When NaNb13O33 [C2/m] is calculated with DFT-HSE06, the theoretical band gap is 3.19 eV.

We ran DFT-r2SCAN on V2CrRh [P4/mmm] and found that its nearest neighbours (V–Cr) is 2.60 Å and its nearest neighbours (V–Rh) is 2.60 Å.

When BaPd2SbP [I4/mmm] is calculated with DFT-r2SCAN, the elastic constant (C11) is 140 GPa, the elastic constant (C12) is 52.7 GPa, the elastic constant (C13) is 47.8 GPa, the elastic constant (C33) is 118 GPa, the elastic constant (C44) is 46.4 GPa and the elastic constant (C66) is 33.0 GPa.

We ran r2SCAN+rVV10 on Ta2PtSe6 [C2/m] and found that its mean Bader basin volume (Pt) is 17.2 Å³, its mean Bader basin volume (Ta) is 13.7 Å³ and its mean Bader basin volume (Se) is 26.1 Å³.

We ran r2SCAN+U on RbGdFeO3 [P21/m] and found that its field gradient Vzz (Rb) is 2.97 ×10²¹ V/m², its field gradient's asymmetry (Rb) is 0.45, its quadrupole coupling size (Rb) is 9.57 MHz, its highest NQR line (Rb) is 4.95 MHz, its field gradient Vzz (Gd) is -20.2 ×10²¹ V/m² and its field gradient's asymmetry (Gd) is 1.

We ran DFT-r2SCAN on V6AlGe [Pm-3] and found that its field gradient Vzz (V) is -2.66 ×10²¹ V/m², its field gradient's asymmetry (V) is 0.97, its quadrupole coupling size (V) is 3.34 MHz, its highest NQR line (V) is 0.644 MHz, its field gradient Vzz (Al) is 0.00 ×10²¹ V/m² and its field gradient Vzz (Ge) is 0.00 ×10²¹ V/m².

We ran r2SCAN+rVV10 on CsScTeSe [R3m] and found that its formation energy is -1.66 eV/atom.

When GeAsP [P1] is calculated with r2SCAN+rVV10, the electron effective mass is 0.26 m_e.

We ran DFT-r2SCAN on NdNi2Ge2 [I4/mmm] and found that its resistivity times mean free path along worst axis is 12.7 ×10⁻¹⁶ Ω m².

When Y6ZnTe2 [Pnma] is calculated with r2SCAN+rVV10, the theoretical band gap is 0.00 eV.

When Ag2CuFeO4 [P2/m] is calculated with r2SCAN+U, the elastic constant (C11) is 217 GPa, the elastic constant (C12) is 82.1 GPa, the elastic constant (C13) is 96.0 GPa, the elastic constant (C22) is 221 GPa, the elastic constant (C23) is 95.4 GPa and the elastic constant (C33) is 414 GPa.

When Rb3TaCl7 [P4/mbm] is calculated with r2SCAN+rVV10, the magnetic moment is 0.09 μB/atom.

We ran DFT-r2SCAN on Y2NiSn [P21/m] and found that its electrons per atom (filled shells, Y 4d) is 2.0, its band centre from the Fermi level (filled shells, Y 4d) is -1.88 eV, its electrons per atom (filled shells, Ni 3d) is 8.9, its band centre from the Fermi level (filled shells, Ni 3d) is -1.76 eV, its electrons per atom (filled shells, Sn 5s) is 1.4 and its band centre from the Fermi level (filled shells, Sn 5s) is -7.66 eV.

When Ba6Pd2S [P21/c] is calculated with DFT-r2SCAN, the mean Bader charge (Ba) is 0.88 e, the mean Bader charge (Pd) is -1.88 e and the mean Bader charge (S) is -1.52 e.

When TiTaO4 [P21/c] is calculated with r2SCAN+U, the distance to the next valence band of its spin is 0.00 eV.

We ran DFT-r2SCAN on Pd8AuZn2 [C2/m] and found that its interband ε2 (3 eV) is 11 and its interband ε2 (5 eV) is 5.1.

When Cu5Mn2O2(PO4)4 [C2] is calculated with r2SCAN+U shifted to the HSE06 gap, the refractive index at 589 nm (at 7° from a) is 1.96, the refractive index at 589 nm (along b) is 2.00 and the refractive index at 589 nm (nearly perpendicular to the ab plane) is 2.16.

When Sc2PtZn16 [R3m] is calculated with DFT-r2SCAN, the states at the Fermi level is 0.33 per eV per atom.

When Ba2PdGa3Ge4 [P-4m2] is calculated with DFT-r2SCAN, the quadrupole coupling size (Pd) is 40.2 MHz and the highest NQR line (Pd) is 12.1 MHz.

Experiment gives Ta2O5 (phase not stated) a band gap of 4.2 eV (300 K). We ran DFT-HSE06 on Ta2O5 [Cmcm] and found that its theoretical band gap is 4.67 eV.

We ran DFT-r2SCAN on Sc4ZrNi [P4/mmm] and found that its field gradient Vzz (Zr) is 0.61 ×10²¹ V/m², its field gradient's asymmetry (Zr) is 0.00, its quadrupole coupling size (Zr) is 2.61 MHz, its highest NQR line (Zr) is 0.784 MHz, its field gradient Vzz (Ni) is 1.27 ×10²¹ V/m² and its field gradient's asymmetry (Ni) is 0.00.

We ran r2SCAN+rVV10 on C18H20N4O8 [P-1] and found that its volume is 9.0 Å³/atom.

When ZrTi5N4 [C2/m] is calculated with DFT-r2SCAN, the resistivity times mean free path along worst axis is 22.1 ×10⁻¹⁶ Ω m².

When Co3Pa(BO3)4 [C2] is calculated with r2SCAN+U, the electrons per atom (filled shells, Co 3d) is 7.0, the band centre from the valence band top (filled shells, Co 3d) is -3.27 eV, the electrons per atom (filled shells, Pa 6d) is 1.5, the band centre from the valence band top (filled shells, Pa 6d) is -5.13 eV, the electrons per atom (filled shells, Pa 5f) is 1.4 and the band centre from the valence band top (filled shells, Pa 5f) is -3.36 eV.